{"compound": "BiInNi2O6", "space_group": "R3, rhombohedral", "system": "Pb atom occupying a Bi lattice site (Pb_Bi), 1 in 4", "method": "DFT (r2SCAN)", "lattice constant a [Å]": 5.322, "lattice constant c [Å]": 13.48, "mean distance from the doped site to its 6 nearest neighbours [Å]": 2.228, "change in volume per atom [%]": 2.065}
{"compound": "Ga8NP7", "space_group": "R3, rhombohedral", "system": "neutral Ga antisite on the P site (Ga_P) (site 3 of 3), 32-atom cell, from the pure elements", "method": "hybrid DFT (HSE06)", "formation energy [eV]": 1.42}
{"compound": "MgTa3Fe8", "space_group": "P3m1", "system": "neutral Fe vacancy (site 2 of 4), 36-atom cell, from the pure elements", "method": "DFT-PBEsol", "remark": "doubtful: the cells may be in different spin or electronic states, so their differences needn't come from the stated change", "formation energy [eV]": 2.50}
{"compound": "La3Ag3In", "space_group": "P-1", "method": "SevenNet-0 (machine-learned potential)", "shear modulus (Hill average) [GPa]": 8.68, "Young's modulus (Hill average) [GPa]": 24.60, "Poisson's ratio (Hill average)": 0.418, "longitudinal speed of sound in a polycrystal [km/s]": 2.937, "transverse speed of sound in a polycrystal [km/s]": 1.103, "elastic Debye temperature [K]": 122.1}
{"compound": "LaScP", "space_group": "I4/mmm, tetragonal", "system": "Mg atom occupying a Sc lattice site (Mg_Sc), 1 in 10", "method": "DFT (r2SCAN)", "substitution energy [eV]": 0.20}
{"compound": "VOF2", "space_group": "P1, triclinic", "method": "HISS", "calculated widest gap near the Fermi level [eV]": 2.373, "calculated gap between filled and empty levels [eV]": 2.373, "largest spin moment on one atom [μB]": 1.562}
{"compound": "PtNi2Si3(11-20) surface", "space_group": "R3m, rhombohedral", "system": "3.7 Å film", "method": "DFT-PBEsol", "density of states within about 0.2 eV of the Fermi level [states/eV per atom]": 0.659}
{"compound": "WP2(100) surface", "space_group": "Cmc2_1, orthorhombic", "system": "9.5 Å film", "method": "DFT-PBEsol", "density of states within about 0.2 eV of the Fermi level [states/eV per atom]": 0.597}
{"compound": "Ag3BiSe4", "space_group": "C2/m, monoclinic", "system": "Sb atom occupying a Se lattice site (Sb_Se) (next to 4 Ag and 2 Bi), 1 in 16", "method": "DFT (r2SCAN)", "lattice constant a [Å]": 11.05, "lattice constant b [Å]": 8.108, "lattice constant c [Å]": 4.201, "mean distance from the doped site to its 6 nearest neighbours [Å]": 2.931, "change in volume per atom [%]": 0.937}
{"compound": "Sn3Ge2", "space_group": "Imma", "method": "GFN1-xTB (tight binding)", "volume [Å³ per atom]": 29.5}
{"compound": "AuSnSb2(110) surface", "space_group": "I-42d, tetragonal", "system": "4.5 Å film", "method": "TASK", "work function [eV]": 4.64}
{"compound": "FrCuCl3", "space_group": "C2/c, monoclinic", "system": "neutral Fr vacancy (V_Fr), 30-atom cell", "method": "AM05+U", "remark": "doubtful: the moment doesn't fit the electron count, so bands are partly filled on this k-mesh", "net spin moment of the cell [μB]": 6.738, "largest spin moment on one atom [μB]": 0.591}
{"compound": "Na2CN2(100) surface", "space_group": "C2/m, monoclinic", "system": "14.2 Å film", "method": "DFT-PBEsol", "electron affinity [eV]": 1.69}
{"compound": "Mg3InO", "space_group": "Pm-3m", "method": "DFT (r2SCAN)", "formation energy [eV per atom]": -1.07}
{"compound": "Li2LaAlO4", "space_group": "I-42m, tetragonal", "method": "DFT (r2SCAN)", "calculated widest gap near the Fermi level [eV]": 5.299, "calculated gap between filled and empty levels [eV]": 5.299}
{"compound": "PbFCl-type CaHCl", "space_group": "P4/nmm", "system": "O substituting for Cl, 1 in 16", "method": "AM05", "net spin moment of the cell [μB]": 1, "largest spin moment on one atom [μB]": 0.752}